DFT results

Calculations on rocksalt-structured AlN with 12.5% of its cation sites taken by Be and 12.5% by Hf (fully relaxed, single Al<sub>36</sub>Be<sub>6</sub>Hf<sub>6</sub>N<sub>48</sub> SQS) with r2SCAN+rVV10 (remark: this method missed its lab check) yield a total energy difference with respect to the wurtzite phase of 234.1 meV per formula unit.
With r2SCAN meta-GGA, we obtain for GaN in the flat-layer P6_3/mmc-type hexagonal structure (planarity imposed), 4.17% of cation sites occupied by Cr (fully relaxed, single Ga<sub>46</sub>Cr<sub>2</sub>N<sub>48</sub> SQS) (remark: not checked against measurements) a total energy difference with respect to the wurtzite phase of 452.4 meV per formula unit.
Calculations on Sc-doped layered hexagonal ZnO with charge-compensating cation vacancies (Sc on 8.33%, vacancies on 4.17% of cation sites), layers held flat (fully relaxed, single Zn<sub>42</sub>Sc<sub>4</sub>O<sub>48</sub> SQS) with r2SCAN+rVV10 (remark: not checked against measurements) yield a total energy difference with respect to the wurtzite phase of 52.5 meV per formula unit.
With HSE06 on r2SCAN+rVV10 geometries, we obtain for zinc blende GaN with Be on 16.7% of the cation sites and Zr on 16.7% of the cation sites (stress-free, one quasi-random Ga32Be8Zr8N48 cell) (remark: not checked against measurements; sensitive to the k-mesh or electronic state) a total energy difference with respect to the wurtzite phase of 32.2 meV per formula unit.
With r2SCAN meta-GGA, we obtain for rocksalt-structured Al<sub>0.75</sub>Sc<sub>0.25</sub>N with 8.33% of its cation sites taken by Ca and 8.33% by Hf (fully relaxed, single Al<sub>28</sub>Sc<sub>12</sub>Hf<sub>4</sub>Ca<sub>4</sub>N<sub>48</sub> SQS) (remark: the same calculation in r2SCAN+rVV10 missed its lab check) a total energy difference with respect to the wurtzite phase of 144.0 meV per formula unit.
Calculations on AlN in the flat-layer P6_3/mmc-type hexagonal structure (planarity imposed), with Ca on 12.5% and Sn on 12.5% of cation sites (fully relaxed, single Al<sub>36</sub>Ca<sub>6</sub>Sn<sub>6</sub>N<sub>48</sub> SQS) with r2SCAN+rVV10 (remark: not checked against measurements) yield a total energy difference with respect to the wurtzite phase of 239.2 meV per formula unit.
Calculations on rocksalt-structured GaN with 8.33% of its cation sites taken by Ca and 4.17% by Nb (fully relaxed, single Ga<sub>42</sub>Ca<sub>4</sub>Nb<sub>2</sub>N<sub>48</sub> SQS) with HSE06 on r2SCAN+rVV10 geometries (remark: the same calculation in r2SCAN+rVV10 missed its lab check) yield a total energy difference with respect to the wurtzite phase of 754.3 meV per formula unit.
With r2SCAN+rVV10, we obtain for rocksalt-structured GaN with 16.7% of its cation sites taken by Zn and 16.7% by Sn (fully relaxed, single Ga<sub>32</sub>Zn<sub>8</sub>Sn<sub>8</sub>N<sub>48</sub> SQS) (remark: this method missed its lab check) a total energy difference with respect to the wurtzite phase of 688.1 meV per formula unit.
Calculations on Al<sub>0.75</sub>Sc<sub>0.25</sub>N in the flat-layer P6_3/mmc-type hexagonal structure (planarity imposed), with Ca on 2.08% and Si on 2.08% of cation sites (fully relaxed, single Al<sub>34</sub>Sc<sub>12</sub>SiCaN<sub>48</sub> SQS) with HSE06 on r2SCAN+rVV10 geometries (remark: not checked against measurements) yield a total energy difference with respect to the wurtzite phase of 123.2 meV per formula unit.
Calculations on layered hexagonal (held flat) GaN with Ca on 4.17% of the cation sites and Sn on 4.17% of the cation sites (stress-free, one quasi-random Ga44Ca2Sn2N48 cell) with DFT-LDA (remark: not checked against measurements) yield a total energy difference with respect to the wurtzite phase of 435.0 meV per formula unit.
Calculations on zinc blende Zn<sub>0.67</sub>Mg<sub>0.33</sub>O doped with Ti on 4.17% of cation sites, charge-compensated by cation vacancies on 4.17% of cation sites (fully relaxed, single Zn<sub>28</sub>Mg<sub>16</sub>Ti<sub>2</sub>O<sub>48</sub> SQS) with r2SCAN+rVV10 (remark: not checked against measurements) yield a total energy difference with respect to the wurtzite phase of 51.4 meV per formula unit.
Calculations on layered hexagonal (held flat) Al0.75Sc0.25N with Zn on 2.08% of the cation sites and Hf on 2.08% of the cation sites (stress-free, one quasi-random Al34Sc12HfZnN48 cell) with HSE06 on r2SCAN+rVV10 geometries (remark: not checked against measurements) yield a total energy difference with respect to the wurtzite phase of 108.1 meV per formula unit.
With GGA-PBEsol, we obtain for Li+Ta co-substituted GaN in the zinc blende structure (cation site fractions: Li 4.17%, Ta 4.17%) (fully relaxed, single Ga<sub>44</sub>Li<sub>2</sub>Ta<sub>2</sub>N<sub>48</sub> SQS) (remark: not checked against measurements) a total energy difference with respect to the wurtzite phase of 41.8 meV per formula unit.
With r2SCAN meta-GGA, we obtain for Li+Sc co-substituted ZnO in the zinc blende structure (cation site fractions: Li 4.17%, Sc 4.17%) (fully relaxed, single Zn<sub>44</sub>Li<sub>2</sub>Sc<sub>2</sub>O<sub>48</sub> SQS) (remark: not checked against measurements) a total energy difference with respect to the wurtzite phase of 28.4 meV per formula unit.
With DFT-LDA, we obtain for layered hexagonal (held flat) Al0.75Sc0.25N with C on 2.08% of the anion sites and O on 2.08% of the anion sites (fully relaxed, single Al<sub>36</sub>Sc<sub>12</sub>CN<sub>46</sub>O SQS) (remark: not checked against measurements) a total energy difference with respect to the wurtzite phase of 69.4 meV per formula unit.
With HSE06 on r2SCAN+rVV10 geometries, we obtain for rocksalt-structured AlN with 4.17% of its cation sites taken by Ga and 4.17% by Y (fully relaxed, single Al<sub>44</sub>Ga<sub>2</sub>Y<sub>2</sub>N<sub>48</sub> SQS) (remark: the same calculation in r2SCAN+rVV10 missed its lab check) a total energy difference with respect to the wurtzite phase of 348.1 meV per formula unit.
With HSE06 on r2SCAN+rVV10 geometries, we obtain for Na-doped Zn<sub>0.67</sub>Mg<sub>0.33</sub>O in the planar-constrained layered hexagonal phase (8.33% cation substitution, compensating vacancies at 4.17% of O sites) (fully relaxed, single Zn<sub>28</sub>Mg<sub>16</sub>Na<sub>4</sub>O<sub>46</sub> SQS) (remark: not checked against measurements) a total energy difference with respect to the wurtzite phase of 59.4 meV per formula unit.
Calculations on Ca-substituted Zn<sub>0.67</sub>Mg<sub>0.33</sub>O in the zinc blende structure, with a Ca cation site fraction of 8.33% (fully relaxed, single Zn<sub>28</sub>Mg<sub>16</sub>Ca<sub>4</sub>O<sub>48</sub> SQS) with HSE06 on r2SCAN+rVV10 geometries (remark: not checked against measurements) yield a total energy difference with respect to the wurtzite phase of 35.5 meV per formula unit.
With DFT-LDA, we obtain for zinc blende AlN with Be on 25% of the cation sites and Si on 25% of the cation sites (stress-free, one quasi-random Al24Be12Si12N48 cell) (remark: not checked against measurements) a total energy difference with respect to the wurtzite phase of 12.3 meV per formula unit.
With r2SCAN meta-GGA, we obtain for Zn+Sn co-substituted AlN in the zinc blende structure (cation site fractions: Zn 4.17%, Sn 4.17%) (fully relaxed, single Al<sub>44</sub>Zn<sub>2</sub>Sn<sub>2</sub>N<sub>48</sub> SQS) (remark: not checked against measurements) a total energy difference with respect to the wurtzite phase of 51.1 meV per formula unit.
With r2SCAN meta-GGA, we obtain for rock salt GaN with Sr on 4.17% of the cation sites and Ge on 4.17% of the cation sites (stress-free, one quasi-random Ga44Sr2Ge2N48 cell) (remark: the same calculation in r2SCAN+rVV10 missed its lab check) a total energy difference with respect to the wurtzite phase of 891.1 meV per formula unit.
Calculations on zinc blende Al0.67Sc0.33N with C on 2.08% of the anion sites and O on 2.08% of the anion sites (stress-free, one quasi-random Al32Sc16CN46O cell) with GGA-PBEsol (remark: not checked against measurements) yield a total energy difference with respect to the wurtzite phase of 105.9 meV per formula unit.
Calculations on rocksalt-structured GaN with 4.17% of its cation sites taken by Sr and 4.17% by Hf (fully relaxed, single Ga<sub>44</sub>Sr<sub>2</sub>Hf<sub>2</sub>N<sub>48</sub> SQS) with DFT-LDA (remark: the same calculation in r2SCAN+rVV10 missed its lab check) yield a total energy difference with respect to the wurtzite phase of 739.5 meV per formula unit.
Calculations on rock salt ZnO with S on 4.17% of the anion sites (Zn<sub>48</sub>O<sub>46</sub>S<sub>2</sub> supercell, zero stress) with HSE06 on r2SCAN+rVV10 geometries (remark: the same calculation in r2SCAN+rVV10 missed its lab check) yield a total energy difference with respect to the wurtzite phase of 303.0 meV per formula unit.
With HSE06 on r2SCAN+rVV10 geometries, we obtain for Co-substituted ZnO in the zinc blende structure, with a Co cation site fraction of 4.17% (fully relaxed, single Zn<sub>46</sub>Co<sub>2</sub>O<sub>48</sub> SQS) (remark: not checked against measurements; a structure has almost no gap, so the k-mesh may be too coarse) a total energy difference with respect to the wurtzite phase of 22.7 meV per formula unit.
With r2SCAN+rVV10, we obtain for Mg+Ge co-substituted GaN in the zinc blende structure (cation site fractions: Mg 8.33%, Ge 8.33%) (fully relaxed, single Ga<sub>40</sub>Mg<sub>4</sub>Ge<sub>4</sub>N<sub>48</sub> SQS) (remark: not checked against measurements) a total energy difference with respect to the wurtzite phase of -0.8 meV per formula unit.
With r2SCAN+rVV10, we obtain for GaN in the flat-layer P6_3/mmc-type hexagonal structure (planarity imposed), with Be on 4.17% and Zr on 4.17% of cation sites (fully relaxed, single Ga<sub>44</sub>Be<sub>2</sub>Zr<sub>2</sub>N<sub>48</sub> SQS) (remark: not checked against measurements) a total energy difference with respect to the wurtzite phase of 429.2 meV per formula unit.
With HSE06 on r2SCAN+rVV10 geometries, we obtain for zinc blende Zn<sub>0.67</sub>Mg<sub>0.33</sub>O doped with Ce on 2.08% of cation sites, charge-compensated by cation vacancies on 2.08% of cation sites (fully relaxed, single Zn<sub>30</sub>Mg<sub>16</sub>CeO<sub>48</sub> SQS) (remark: not checked against measurements) a total energy difference with respect to the wurtzite phase of 35.2 meV per formula unit.
With r2SCAN meta-GGA, we obtain for Li+P co-substituted GaN in the zinc blende structure (cation site fractions: Li 4.17%, P 4.17%) (fully relaxed, single Ga<sub>44</sub>Li<sub>2</sub>P<sub>2</sub>N<sub>48</sub> SQS) (remark: not checked against measurements) a total energy difference with respect to the wurtzite phase of 38.4 meV per formula unit.
With HSE06 on r2SCAN+rVV10 geometries, we obtain for Na-doped ZnO in the planar-constrained layered hexagonal phase (8.33% cation substitution, compensating vacancies at 4.17% of O sites) (fully relaxed, single Zn<sub>44</sub>Na<sub>4</sub>O<sub>46</sub> SQS) (remark: not checked against measurements) a total energy difference with respect to the wurtzite phase of 105.8 meV per formula unit.
With r2SCAN+rVV10, we obtain for Ca+Sn co-substituted GaN in the zinc blende structure (cation site fractions: Ca 8.33%, Sn 8.33%) (fully relaxed, single Ga<sub>40</sub>Ca<sub>4</sub>Sn<sub>4</sub>N<sub>48</sub> SQS) (remark: not checked against measurements) a total energy difference with respect to the wurtzite phase of 15.4 meV per formula unit.
Calculations on layered hexagonal (held flat) GaN with Zn on 8.33% of the cation sites and Ge on 8.33% of the cation sites (stress-free, one quasi-random Ga40Zn4Ge4N48 cell) with HSE06 on r2SCAN+rVV10 geometries (remark: not checked against measurements) yield a total energy difference with respect to the wurtzite phase of 456.6 meV per formula unit.